First-principles data

* HfZrTiS6 (Cm, #8): rVV10 (remark: doubtful) CBM effective mass 0.78 mₑ